DFT results

At the r2SCAN molecular dynamics level, the recoil ejection of ZnF from the surface of initially clean amorphous InGaZnO₄ in which O is replaced by 2 F, 3.4 per square nanometre (kick along the outward normal to the group ZnF as a whole with ligands that it shared with its neighbours, which has 2 Zn-O, 2 Zn-F and 1 F-Ga bonds to the surface and whose Zn lies 1.20 Å below the highest atom, 1.16 nm² cell at 0 K) (remark: not checked against measurements; a learned potential made the glass) shows an estimated residual outward kinetic energy of ZnF₂ after escape, for a recoil energy of 12.54 eV of 5.16 eV.